Relaxed structures from a DFT study of In (I4/mmm); body-centred tetragonal structure, in shear on (011) along [1-11]

They can include metastable forms, forms that only their symmetry keeps from distorting, and reference structures, such as a clean host or a free molecule. Many lattices were held, and may come from another functional.

The crystal (In), relaxed in r2SCAN with its shear strain held at 1.4% and its other strains free:
{"group": "P-1", "cell": {"a": 3.214, "b": 3.219, "c": 3.397, "alpha": 61.84, "beta": 62.0, "gamma": 89.78}, "sites": [["In", "1a", 0, 0, 0]]}

The crystal (In), relaxed in r2SCAN with its shear strain held at 3.5% and its other strains free:
{"group": "P-1", "cell": {"a": 3.198, "b": 3.212, "c": 3.379, "alpha": 62.08, "beta": 62.72, "gamma": 89.58}, "sites": [["In", "1a", 0, 0, 0]]}

The crystal (In), relaxed in r2SCAN with its shear strain held at 10.5% and its other strains free:
{"group": "P-1", "cell": {"a": 3.15, "b": 3.237, "c": 3.297, "alpha": 60.63, "beta": 68.05, "gamma": 89.86}, "sites": [["In", "1a", 0, 0, 0]]}

The crystal (In), relaxed in r2SCAN with its shear strain held at 5.25% and its other strains free:
{"group": "P-1", "cell": {"a": 3.187, "b": 3.209, "c": 3.361, "alpha": 62.15, "beta": 63.4, "gamma": 89.34}, "sites": [["In", "1a", 0, 0, 0]]}

The crystal (In), relaxed in r2SCAN with its shear strain held at 6.12% and its other strains free:
{"group": "P-1", "cell": {"a": 3.183, "b": 3.208, "c": 3.352, "alpha": 62.14, "beta": 63.77, "gamma": 89.21}, "sites": [["In", "1a", 0, 0, 0]]}

The crystal (In), relaxed in r2SCAN with its shear strain held at 8.75% and its other strains free:
{"group": "P-1", "cell": {"a": 3.164, "b": 3.214, "c": 3.325, "alpha": 61.51, "beta": 65.74, "gamma": 89.23}, "sites": [["In", "1a", 0, 0, 0]]}

The crystal (In), relaxed in r2SCAN with its shear strain held at 7.88% and its other strains free:
{"group": "P-1", "cell": {"a": 3.17, "b": 3.211, "c": 3.336, "alpha": 61.71, "beta": 65.05, "gamma": 89.19}, "sites": [["In", "1a", 0, 0, 0]]}

The crystal (In), relaxed in r2SCAN with its shear strain held at 7.44% and its other strains free:
{"group": "P-1", "cell": {"a": 3.174, "b": 3.207, "c": 3.34, "alpha": 61.99, "beta": 64.47, "gamma": 89.07}, "sites": [["In", "1a", 0, 0, 0]]}

The crystal (In), relaxed in r2SCAN with its shear strain held at 7% and its other strains free:
{"group": "P-1", "cell": {"a": 3.178, "b": 3.205, "c": 3.344, "alpha": 62.25, "beta": 64.01, "gamma": 89.04}, "sites": [["In", "1a", 0, 0, 0]]}

The crystal (In), relaxed in PBEsol with its shear strain held at 1.4% and its other strains free:
{"group": "P-1", "cell": {"a": 3.208, "b": 3.213, "c": 3.352, "alpha": 118.59, "beta": 118.17, "gamma": 90.37}, "sites": [["In", "1a", 0, 0, 0]]}

The crystal (In), relaxed in PBEsol with its shear strain held at 3.5% and its other strains free:
{"group": "P-1", "cell": {"a": 3.188, "b": 3.199, "c": 3.354, "alpha": 118.35, "beta": 117.35, "gamma": 90.91}, "sites": [["In", "1a", 0, 0, 0]]}

The crystal (In), relaxed in PBEsol with its shear strain held at 7% and its other strains free:
{"group": "P-1", "cell": {"a": 3.162, "b": 3.188, "c": 3.348, "alpha": 61.6, "beta": 62.54, "gamma": 88.29}, "sites": [["In", "1a", 0, 0, 0]]}

The crystal (In), relaxed in PBEsol with its shear strain held at 10.5% and its other strains free:
{"group": "P-1", "cell": {"a": 3.141, "b": 3.181, "c": 3.327, "alpha": 61.68, "beta": 63.46, "gamma": 87.42}, "sites": [["In", "1a", 0, 0, 0]]}

The crystal (In), relaxed in PBEsol with its shear strain held at 14% and its other strains free:
{"group": "P-1", "cell": {"a": 3.126, "b": 3.179, "c": 3.31, "alpha": 61.53, "beta": 64.36, "gamma": 86.35}, "sites": [["In", "1a", 0, 0, 0]]}

The crystal (In), relaxed in PBEsol with its shear strain held at 21% and its other strains free:
{"group": "P-1", "cell": {"a": 3.091, "b": 3.199, "c": 3.261, "alpha": 60.64, "beta": 67.71, "gamma": 85.28}, "sites": [["In", "1a", 0, 0, 0]]}

The crystal (In), relaxed in PBEsol with its shear strain held at 24.5% and its other strains free:
{"group": "P-1", "cell": {"a": 3.068, "b": 3.219, "c": 3.227, "alpha": 60.09, "beta": 70.74, "gamma": 85.96}, "sites": [["In", "1a", 0, 0, 0]]}

The crystal (In), relaxed in PBEsol with its shear strain held at 19.25% and its other strains free:
{"group": "P-1", "cell": {"a": 3.108, "b": 3.188, "c": 3.283, "alpha": 61.02, "beta": 65.84, "gamma": 84.66}, "sites": [["In", "1a", 0, 0, 0]]}

The crystal (In), relaxed in PBEsol with its shear strain held at 17.5% and its other strains free:
{"group": "P-1", "cell": {"a": 3.114, "b": 3.184, "c": 3.292, "alpha": 61.19, "beta": 65.33, "gamma": 85.21}, "sites": [["In", "1a", 0, 0, 0]]}

The crystal (In), relaxed in RPBE with its shear strain held at 1.4% and its other strains free:
{"group": "P-1", "cell": {"a": 3.421, "b": 3.429, "c": 3.439, "alpha": 119.75, "beta": 119.5, "gamma": 90.41}, "sites": [["In", "1a", 0, 0, 0]]}

The crystal (In), relaxed in RPBE with its shear strain held at 3.5% and its other strains free:
{"group": "P-1", "cell": {"a": 3.401, "b": 3.404, "c": 3.439, "alpha": 119.06, "beta": 118.87, "gamma": 91.13}, "sites": [["In", "1a", 0, 0, 0]]}

The crystal (In), relaxed in RPBE with its shear strain held at 7% and its other strains free:
{"group": "P-1", "cell": {"a": 3.355, "b": 3.369, "c": 3.466, "alpha": 118.94, "beta": 117.89, "gamma": 91.03}, "sites": [["In", "1a", 0, 0, 0]]}

The crystal (In), relaxed in RPBE with its shear strain held at 10.5% and its other strains free:
{"group": "P-1", "cell": {"a": 3.315, "b": 3.343, "c": 3.475, "alpha": 118.54, "beta": 116.67, "gamma": 91.6}, "sites": [["In", "1a", 0, 0, 0]]}

The crystal (In), relaxed in RPBE with its shear strain held at 14% and its other strains free:
{"group": "P-1", "cell": {"a": 3.291, "b": 3.332, "c": 3.462, "alpha": 118.55, "beta": 114.84, "gamma": 92.53}, "sites": [["In", "1a", 0, 0, 0]]}

The crystal (In), relaxed in RPBE with its shear strain held at 17.5% and its other strains free:
{"group": "P-1", "cell": {"a": 3.274, "b": 3.328, "c": 3.444, "alpha": 118.52, "beta": 112.9, "gamma": 93.82}, "sites": [["In", "1a", 0, 0, 0]]}

The crystal (In), relaxed in RPBE with its shear strain held at 24.5% and its other strains free:
{"group": "P-1", "cell": {"a": 3.355, "b": 3.357, "c": 3.358, "alpha": 109.58, "beta": 106.65, "gamma": 112.21}, "sites": [["In", "1a", 0, 0, 0]]}

The crystal (In), relaxed in RPBE with its shear strain held at 22.75% and its other strains free:
{"group": "P-1", "cell": {"a": 3.351, "b": 3.357, "c": 3.361, "alpha": 112.75, "beta": 105.39, "gamma": 110.19}, "sites": [["In", "1a", 0, 0, 0]]}

The crystal (In), relaxed in RPBE with its shear strain held at 21.88% and its other strains free:
{"group": "P-1", "cell": {"a": 3.355, "b": 3.358, "c": 3.361, "alpha": 110.92, "beta": 105.3, "gamma": 112.23}, "sites": [["In", "1a", 0, 0, 0]]}

The crystal (In), relaxed in RPBE with its shear strain held at 21.44% and its other strains free:
{"group": "P-1", "cell": {"a": 3.264, "b": 3.331, "c": 3.421, "alpha": 118.34, "beta": 110.63, "gamma": 95.86}, "sites": [["In", "1a", 0, 0, 0]]}

The crystal (In), relaxed in RPBE with its shear strain held at 19.79% and its other strains free:
{"group": "P-1", "cell": {"a": 3.267, "b": 3.328, "c": 3.433, "alpha": 118.43, "beta": 111.61, "gamma": 95.01}, "sites": [["In", "1a", 0, 0, 0]]}

The crystal (In), relaxed in RPBE with its shear strain held at 20.45% and its other strains free:
{"group": "P-1", "cell": {"a": 3.266, "b": 3.329, "c": 3.428, "alpha": 118.4, "beta": 111.22, "gamma": 95.34}, "sites": [["In", "1a", 0, 0, 0]]}

The crystal (In), relaxed in RPBE with its shear strain held at 21% and its other strains free:
{"group": "P-1", "cell": {"a": 3.267, "b": 3.327, "c": 3.425, "alpha": 118.22, "beta": 110.94, "gamma": 95.88}, "sites": [["In", "1a", 0, 0, 0]]}
